| compound | space group | theory | energy difference between the n-type and p-type doping limits [eV] |
|---|---|---|---|
| orthorhombic MgSiN$_2$ | Pna2$_1$ | derived from HSE06, and from the study of doping limits (r²SCAN, against HSE06's band edges) | 4.05 |